First-principles data

Crystal & Symmetry & Case & Method & N(E) within ~0.2 eV of E$_F$ [states/eV per atom] \\
\hline
Zr-Pt-Cu compound Zr$_4$PtCu & P4/mmm & (110) face, 4.6 Å film & DFT-HSE06 & 0.844 \\